compound  symmetry  case  method  result
AgCaCu$_2$Zn$_2$  P$\bar{3}$m1  -  HSE03  lowest optical phonon at the zone centre (negative if imaginary) 78.09 cm⁻¹
HgPb$_3$Se$_3$Te  R3m  -  r²SCAN  lowest optical phonon at the zone centre (negative if imaginary) 32.40 cm⁻¹
Li$_2$S$_3$SeTa$_2$  P3m1  +1.5% uniaxial strain along [1-100], other dimensions held  r²SCAN  lowest optical phonon at the zone centre (negative if imaginary) 42.75 cm⁻¹; mean electronic relative permittivity 11.27; long-wavelength refractive index (mean over directions) 3.357
Fe7Al2  P-3m1  -  GGA-PBEsol  lowest optical phonon at the zone centre (negative if imaginary) 139.9 cm⁻¹
Ni$_2$RhZn$_3$  P4/mmm  -  MACE-MPA-0 (machine-learned potential)  lowest optical phonon at the zone centre (negative if imaginary) 106.4 cm⁻¹
CaO$_2$Zn  P3$_1$21  -  rigid-ion Morse (force field)  lowest optical phonon at the zone centre (negative if imaginary) -56.73 cm⁻¹
Be$_2$Hg$_4$Se$_5$Te  Cm  -  PET-OMAD-S+D3(BJ) (machine-learned potential)  lowest optical phonon at the zone centre (negative if imaginary) 25.23 cm⁻¹
InY$_4$Zn  P4/mmm  on the lattice of Y4AuZn  HSE  lowest optical phonon at the zone centre (negative if imaginary) 67.59 cm⁻¹
Mo$_4$N$_5$Ta  Amm2  -  MACE-MPA-0 (machine-learned potential)  lowest optical phonon at the zone centre (negative if imaginary) 132.3 cm⁻¹
NbRuTi$_2$  P4/mmm  -  PET-OMat-S (machine-learned potential)  lowest optical phonon at the zone centre (negative if imaginary) 142.3 cm⁻¹
ScMoN3  Ama2  -  MACE-MPA-0 (machine-learned potential)  lowest optical phonon at the zone centre (negative if imaginary) 88.43 cm⁻¹
tetragonal AgGaS$_2$  -  +1.5% uniaxial strain along [001]  PET-MAD-S 1.6 (machine-learned potential)  lowest optical phonon at the zone centre (negative if imaginary) 40.18 cm⁻¹
Ag$_2$MgSnTe$_4$  I$\bar{4}$  +1.2% uniaxial strain along [100]  HSE  lowest optical phonon at the zone centre (negative if imaginary) 30.87 cm⁻¹
Cl$_6$IrK$_2$Li  I4/m  on the lattice of Rb2LiIrCl6  HSE12s  lowest optical phonon at the zone centre (negative if imaginary) -28.02 cm⁻¹
Mo$_4$NbW  Cmm2  -  SevenNet-l3i5 (machine-learned potential)  lowest optical phonon at the zone centre (negative if imaginary) 41.81 cm⁻¹
Ni5Al3  Cmmm  -  LDA  lowest optical phonon at the zone centre (negative if imaginary) 130.0 cm⁻¹
KMgSb  P63/mmc  -  WC  lowest optical phonon at the zone centre (negative if imaginary) 47.30 cm⁻¹
AlCoCu$_2$  Pmmm  -  GGA-PBEsol  lowest optical phonon at the zone centre (negative if imaginary) 177.0 cm⁻¹; electron-phonon coupling constant λ 0.202; electrons' mean free path at 300 K 13.11 nm
TaPd2Ni  P4/mmm  -  PET-OMat-S (machine-learned potential)  lowest optical phonon at the zone centre (negative if imaginary) 90.35 cm⁻¹
HfIn$_3$Nb$_2$Ti$_6$  Cmmm  -  PET-OMat-S (machine-learned potential)  lowest optical phonon at the zone centre (negative if imaginary) 48.84 cm⁻¹
Sn3GeS2Se6  P3m1  +2.4% uniaxial strain along [1-100]  optPBE-vdW  lowest optical phonon at the zone centre (negative if imaginary) 11.65 cm⁻¹
BiMoN$_3$  Cmcm  -3% biaxial strain in the (001) plane, other dimensions held  HSE  lowest optical phonon at the zone centre (negative if imaginary) 17.73 cm⁻¹
O$_3$S  P2$_1$/c  +1.5% biaxial strain in the (001) plane  r2SCAN+D3(BJ)  lowest optical phonon at the zone centre (negative if imaginary) 45.70 cm⁻¹
AlCr$_3$  Pm$\bar{3}$n  -  MACE-MPA-0 (machine-learned potential)  lowest optical phonon at the zone centre (negative if imaginary) 166.0 cm⁻¹
GdCuOSe  P4/nmm  -  HSEsol  lowest optical phonon at the zone centre (negative if imaginary) 59.81 cm⁻¹
BeCd$_3$S$_3$Te  R3m  on the lattice of BeHg3TeS3  r²SCAN  lowest optical phonon at the zone centre (negative if imaginary) 47.72 cm⁻¹
InPt$_2$SrTi  I$\bar{4}$m2  on the lattice of SrTiPt2Al  r²SCAN  lowest optical phonon at the zone centre (negative if imaginary) 80.61 cm⁻¹
GaLiSTe  Cc  -  HSE  lowest optical phonon at the zone centre (negative if imaginary) 68.66 cm⁻¹
AlGaPt$_2$Zr$_2$  P$\bar{6}$m2  -  MACE-MPA-0 (machine-learned potential)  lowest optical phonon at the zone centre (negative if imaginary) -46.43 cm⁻¹
wurtzite InSb  -  -4.5% biaxial strain in the (0001) plane, other dimensions held  PET-OMAD-S (machine-learned potential)  lowest optical phonon at the zone centre (negative if imaginary) 25.71 cm⁻¹
InAl3AsSb3  Amm2  -  rev-vdW-DF2  lowest optical phonon at the zone centre (negative if imaginary) 44.30 cm⁻¹
HgMgTe$_2$  P3m1  at 4 GPa  r²SCAN  lowest optical phonon at the zone centre (negative if imaginary) 16.62 cm⁻¹